Zr2SSe2Te (Cm), -1.5% uniaxial strain along [010], other dimensions held by r2SCAN+D3(BJ)-ATM -> near-Fermi-level density of states (DOS, window half-width ≈ 0.2 eV) 0.078 states/eV per atom, E_strain 2.116 meV per atom, tension-positive uniaxial stress -1.578 GPa
TaAgCu2 (Fm-3m, cubic) by HLE17 -> near-Fermi-level density of states (DOS, window half-width ≈ 0.2 eV) 0.348 states/eV per atom, ⟨vF⟩ 4.242 10⁵ m/s
MgLa3O (Pm-3m, cubic) by LAK (remark: doubtful) -> near-Fermi-level density of states (DOS, window half-width ≈ 0.2 eV) 0.698 states/eV per atom
CaMgPd2Si2 (P-3m1, trigonal) by DFT-HSE06 -> near-Fermi-level density of states (DOS, window half-width ≈ 0.2 eV) 0.346 states/eV per atom
ScCu3 (Fm-3m, cubic) by HISS -> near-Fermi-level density of states (DOS, window half-width ≈ 0.2 eV) 0.485 states/eV per atom, ⟨vF⟩ 6.869 10⁵ m/s
LiSnP (R-3m, rhombohedral) by mBEEF -> near-Fermi-level density of states (DOS, window half-width ≈ 0.2 eV) 0.072 states/eV per atom
Mg2LuAg (F-43m, cubic), in the unit cell of Mg2LaAg by MS0 -> near-Fermi-level density of states (DOS, window half-width ≈ 0.2 eV) 0.681 states/eV per atom, ⟨vF⟩ 5.546 10⁵ m/s
Rh2CdSn3 (Fmmm, orthorhombic) by DFT-HSE06 -> near-Fermi-level density of states (DOS, window half-width ≈ 0.2 eV) 0.419 states/eV per atom
HfMoWC2 (R3m, rhombohedral), in the unit cell of HfTiWC2 by DFT-HSE06 -> near-Fermi-level density of states (DOS, window half-width ≈ 0.2 eV) 0.538 states/eV per atom
Be5Sc (P6/mmm) by DFT-r2SCAN -> near-Fermi-level density of states (DOS, window half-width ≈ 0.2 eV) 0.258 states/eV per atom, Voigt–Reuss–Hill shear modulus 111.5 GPa, VRH Young's modulus 250.5 GPa, C11 232.8 GPa, C12 62.75 GPa, C13 30.77 GPa
Zr3Zn (Pm-3m) by DFT-PBEsol -> near-Fermi-level density of states (DOS, window half-width ≈ 0.2 eV) 0.902 states/eV per atom, Voigt–Reuss–Hill shear modulus 49.35 GPa, VRH Young's modulus 127.7 GPa, C11 148.9 GPa, C12 79.95 GPa, C44 62.75 GPa
MgPdCuGa (F-43m, cubic) by DFT-PBEsol -> near-Fermi-level density of states (DOS, window half-width ≈ 0.2 eV) 0.298 states/eV per atom, ⟨vF⟩ 10.95 10⁵ m/s, Voigt–Reuss–Hill shear modulus 34.36 GPa, VRH Young's modulus 94.09 GPa, C11 135.9 GPa, C12 112.0 GPa
LaPdSi (I41md, tetragonal), uniaxial strain ε = +2.25% along [110] by DFT-PBEsol -> near-Fermi-level density of states (DOS, window half-width ≈ 0.2 eV) 0.638 states/eV per atom, E_strain 2.947 meV per atom, tension-positive uniaxial stress 1.958 GPa
Ba2Ta2Se2OF2 (I4/mmm), on the lattice of Ba2V2Se2OF2 by DFT (LDA) -> near-Fermi-level density of states (DOS, window half-width ≈ 0.2 eV) 0.418 states/eV per atom
Ba2MgCd3Ge4 (C222) by WC (remark: doubtful) -> near-Fermi-level density of states (DOS, window half-width ≈ 0.2 eV) 0.356 states/eV per atom
BiTe (bismuth monotelluride) (Fm-3m, cubic) by DFT-HSE06 -> near-Fermi-level density of states (DOS, window half-width ≈ 0.2 eV) 0.785 states/eV per atom, ⟨vF⟩ 12.36 10⁵ m/s
Zr3Ta2AlC2 (P3m1, trigonal) by HSE03+SOC -> near-Fermi-level density of states (DOS, window half-width ≈ 0.2 eV) 0.512 states/eV per atom
ScZnGaSi (Pmmm, orthorhombic), in the unit cell of ScZnGaAl by DFT-PBEsol -> near-Fermi-level density of states (DOS, window half-width ≈ 0.2 eV) 0.433 states/eV per atom, ħω_p (directional average) 6.590 eV, ρ × λ (directional average) 9.733 10⁻¹⁶ Ω m²
Ti2MoAl (P4/mmm, tetragonal) by DFT-r2SCAN -> near-Fermi-level density of states (DOS, window half-width ≈ 0.2 eV) 0.610 states/eV per atom, ⟨vF⟩ 3.811 10⁵ m/s, Voigt–Reuss–Hill shear modulus 62.61 GPa, VRH Young's modulus 164.1 GPa, C11 239.0 GPa, C12 110.6 GPa
MoRu3 (Pmmn, orthorhombic) by DFT-r2SCAN -> near-Fermi-level density of states (DOS, window half-width ≈ 0.2 eV) 0.940 states/eV per atom, ΔE (vs. P63/mmc phase) 18.80 meV per atom
V2Ni3 (I4/mmm), on the lattice of V2Pd3 by LDA (VWN) -> near-Fermi-level density of states (DOS, window half-width ≈ 0.2 eV) 1.316 states/eV per atom
CaZr2Ag2 (I4/mmm, tetragonal), in the unit cell of CaZr2Pt2 by DFT-PBEsol -> near-Fermi-level density of states (DOS, window half-width ≈ 0.2 eV) 1.376 states/eV per atom, ħω_p (directional average) 3.755 eV, basal-plane Drude plasma energy ħω_p 3.679 eV, c-axis Drude plasma frequency 3.903 eV, ρ × λ (directional average) 10.79 10⁻¹⁶ Ω m², ρλ figure of merit for basal-plane transport 11.37 10⁻¹⁶ Ω m²
Ti2CuZn (I4/mmm, tetragonal) by DFT-PBEsol -> near-Fermi-level density of states (DOS, window half-width ≈ 0.2 eV) 1.190 states/eV per atom, ⟨vF⟩ 3.457 10⁵ m/s, C11 167.1 GPa, C12 90.06 GPa, C13 119.5 GPa, C33 186.3 GPa
Ti3Rh2NiGaAl2 (Amm2, orthorhombic) by DFT (LDA) -> near-Fermi-level density of states (DOS, window half-width ≈ 0.2 eV) 0.511 states/eV per atom
tetragonal germanium phosphide (I4mm, tetragonal) by DFT-r2SCAN -> near-Fermi-level density of states (DOS, window half-width ≈ 0.2 eV) 0.192 states/eV per atom, ⟨vF⟩ 15.61 10⁵ m/s, Voigt–Reuss–Hill shear modulus 58.56 GPa, VRH Young's modulus 143.1 GPa, C11 243.1 GPa, C12 36.89 GPa
Sr2Pd2Ag (Immm, orthorhombic), shear strain of +1.5% between the [010] and [100] directions by DFT-r2SCAN -> near-Fermi-level density of states (DOS, window half-width ≈ 0.2 eV) 0.307 states/eV per atom, E_strain 0.598 meV per atom, shear stress 0.524 GPa
Ag (Fm-3m), +3% biaxial strain in the (111) plane, other dimensions held by SCC-DFTB (tight binding) -> near-Fermi-level density of states (DOS, window half-width ≈ 0.2 eV) 0.352 states/eV per atom, ⟨vF⟩ 11.44 10⁵ m/s, E_strain 23.56 meV per atom, average in-plane stress (σxx + σyy)/2 (tensile > 0) 6.151 GPa
Dy2AsO2 (I4/mmm, tetragonal) by DFT-r2SCAN -> near-Fermi-level density of states (DOS, window half-width ≈ 0.2 eV) 0.398 states/eV per atom, spin polarisation in the vicinity of the Fermi level -60.73 %, largest single-site spin moment (m_max) 4.833 μB
L12 Ni3Fe (Pm-3m), -2% uniaxial strain along [110] by OFR2 -> near-Fermi-level density of states (DOS, window half-width ≈ 0.2 eV) 0.706 states/eV per atom, ⟨vF⟩ 3.185 10⁵ m/s, spin polarisation in the vicinity of the Fermi level -58.33 %, largest single-site spin moment (m_max) 2.943 μB; vs experimental value: unstrained Ni3Fe (Cu3Au type, Pm-3m): ordered moment 2.97 μB (for Fe, ordered, neutron diffraction)
SrCaPt2Ge6 (Amm2, orthorhombic) by DFT-HSE06 -> near-Fermi-level density of states (DOS, window half-width ≈ 0.2 eV) 0.275 states/eV per atom
Al (aluminum) (Fm-3m, cubic) by HSEsol -> near-Fermi-level density of states (DOS, window half-width ≈ 0.2 eV) 0.321 states/eV per atom, ⟨vF⟩ 16.84 10⁵ m/s
NbNiSi (P-62m, hexagonal) by DFT-PBEsol -> near-Fermi-level density of states (DOS, window half-width ≈ 0.2 eV) 0.799 states/eV per atom, Voigt–Reuss–Hill shear modulus 118.7 GPa, VRH Young's modulus 301.4 GPa, C11 355.7 GPa, C12 133.2 GPa, C13 162.3 GPa